Calculated properties

- FeVSb (P6₃/mmc): MS-PBEl (remark: doubtful) spin polarization near EF 44.77 %, max. atomic spin moment ms 1.002 μ_B
- ZnAuNd₂Si₂ (P6̄m2), at 2 GPa: DFT (PBEsol) spin polarization near EF 92.68 %, max. atomic spin moment ms 3.311 μ_B